Formula & Space group & Case & Functional & Theoretical band gap E_g [eV] \\
\hline
monoclinic ZnNa6Ge2 & C2/m, monoclinic & (010) slab, slab thickness = 5.2 Å & r2SCAN meta-GGA & 0.00 \\
monoclinic ordered Sn0.75Ge0.25Se & Cm, monoclinic & two-dimensional structure, layer number N = 1 & r²SCAN+rVV10 & 0.56 \\